DFT results

Formula; Space group; Case; Functional; Remark; Result
zinc-blende InP; -; v_{In} center, net magnetization 1 μB (q = 0), 2 μB (q = -1), metastable geometry for q = 0; DD-r²SCAN; "the same atoms are lower as another defect; may be a broken-symmetry spin state; the spin is unsure; such values missed their lab check"; "1D effective phonon energy ħΩ, charge 0, 0/-1 CCD 11 meV; energy released on relaxing charge state -1 from the equilibrium geometry of charge state 0 to its own 0.32 eV; Huang–Rhys factor for lattice relaxation after the charge-state change 0 → -1, evaluated in charge state -1 25; 1D effective phonon energy ħΩ, charge -1, 0/-1 CCD 12 meV; luminescence band width at 0 K for capture of an electron by the defect with charge 0 0.11 eV"
GeI3 + H channel of gas-phase GeHI3 dissociation; -; -; CCSD(T)//ωB97X-D3(BJ); not checked against measurements; bond dissociation energy (BDE) at 0 K 3.01 eV
Al-doped Si3Ge (P-4m2, 2.08% of Ge sites substituted, 2.5×10²⁰ cm⁻³); -; ordered alloy, periodic dopants in charge state q = 0, undoped lattice parameters from r2SCAN, w/o SOC; LAK on r²SCAN geometries; not checked against measurements; rms hole–defect scattering matrix element of the dopant multiplied by supercell volume Ω, for q = 0.40 Å⁻¹ at 0.08 eV from the valence band maximum 220 eV Å³
gaseous MoO2ClI; -; name: chloroiododioxomolybdenum; ωB97M-V//ωB97X-D3(BJ); -; "Mo-centred 4d character of the orbital holding the additional electron in the structurally relaxed anion 59 %; O-centred 2p character of the orbital holding the additional electron in the structurally relaxed anion 16 %; I-centred 5p character of the orbital holding the additional electron in the structurally relaxed anion 10 %; Cl-centred 3p character of the orbital holding the additional electron in the structurally relaxed anion 8 %; contribution from outside the free atoms' occupied shells to the extra electron's orbital in the optimised anion 5 %; root-mean-square radius of the excess electron's orbital at the optimized anion geometry 1.7 Å"
OH-terminated amorphous SiO2 (4.1 OH nm⁻²); -; "(cyclopentadienyl)tris(dimethylamido)hafnium adsorbed on a full inhibitor layer of trimethoxy(propyl)silane (bound by Si(nPr)(OMe)3 + H* → SiC5H13O2* + CH4O; 2.8 per nm²), 10 Pa gas pressure, 1.45 nm² cell"; transition-state theory on HSE06-D3(BJ)//r²SCAN+rVV10; "not checked against measurements; one patch of a glass that a learned potential made; the slab has a lower form; with estimated vibrations"; common logarithm of the fraction of sites occupied by the intact molecule at equilibrium at 250 °C, disregarding reactions -9.2
HfZrO4; Pc; Co_{Hf} center, net magnetization 2 μB (q = +1), 3 μB (q = 0), metastable geometry for q = 0; HISS; "the same atoms are lower as another defect; a lower electronic state was found; such values missed their lab check"; "energy released on relaxing charge state +1 from the equilibrium geometry of charge state 0 to its own 1.18 eV; Huang–Rhys factor for lattice relaxation after the charge-state change 0 → +1, evaluated in charge state +1 27; 1D effective phonon energy ħΩ, charge +1, +1/0 CCD 39 meV; energy released on relaxing charge state 0 from the equilibrium geometry of charge state +1 to its own 1.37 eV; Huang–Rhys factor for lattice relaxation after the charge-state change +1 → 0, evaluated in charge state 0 38; 1D effective phonon energy ħΩ, charge 0, +1/0 CCD 32 meV"
reaction CHC* → CH* + C* on Ni/Si-terminated NiSi(010) (axes b < a < c); -; -; RPBE//rev-vdW-DF2; not checked against measurements; ΔE_rxn (species adsorbed separately) -0.11 eV
gaseous Ta(NEtMe)3; -; name: tris(ethylmethylamido)tantalum; ωB97X-D3(BJ); -; "Ta–N distance (center to ligand) 1.968 Å; min ∠N-Ta-N 117 degrees; largest nitrogen–tantalum–nitrogen bond angle 123 degrees"
Pca2₁ Hf0.5Zr0.5O2 with 3.12% Zn on cation sites, compensated by vacancies on 1.56% of O sites; -; (001) film, -2% biaxial strain, Zr16Hf15ZnO63 SQS cell, single domain, axis 1 = long axis, axis 3 ∥ P (fluorite reference); DFT (LDA); not checked against measurements; "stress-form piezoelectric constant (e33) -0.96 C/m²; stress-form piezoelectric constant (e31) -0.51 C/m²; stress-form piezoelectric constant (e32) -1.82 C/m²; stress-form piezoelectric constant (e15) 0.02 C/m²; stress-form piezoelectric constant (e24) 0.88 C/m²"
amorphous indium gallium zinc oxide with an atomic ratio of In:Ga:Zn = 3:2:1; -; "O atom (of a hydroxyl; neighbours Ga at 2.15 Å (which has 6 O), In at 2.26 Å (5 O), In at 2.40 Å (5 O); H at 0.998 Å; 1.0 Å from the defect) at interstitial H (charge -1; as a hydroxyl; nearest metals Ga at 2.4 Å, Zn at 2.6 Å, In at 2.7 Å, Ga at 2.8 Å and In at 2.9 Å)"; HSE06 ΔSCF on r²SCAN geometries; "a learned potential made the glass; it may ionize in a larger cell; metals trap two of the electrons, and in HSE06 such forms are almost never as stable as charge +1; without the cell's charged background, about 0.2 eV higher per unit of positive charge"; ΔBE(O 1s) relative to the O mean in the defect-free film 0.97 eV
4-layer WSe2 film with an AbA/BcB/AbA/BaB stacking sequence; -; stacking listed bottom to top, anions in uppercase; optB86b-vdW; not checked against measurements; "interplanar spacing across the van der Waals gap between layers 1 and 2 from the bottom 3.198 Å; interplanar spacing across the van der Waals gap between layers 2 and 3 from the bottom 3.199 Å; interplanar spacing across the van der Waals gap between layers 3 and 4 from the bottom 3.189 Å"
bare Ta(110); -; Cl atom (bonded to 3 Ta of the surface) of reacted HCl (split into Cl (on Ta) and H (on Ta)), coverage 0.81 per nm²; RPBE ΔSCF on r²SCAN+rVV10 geometries; other products may be lower; Cl 2p3/2 core-electron binding energy (CEBE) from EF on a scale anchored to one measured line 199.80 eV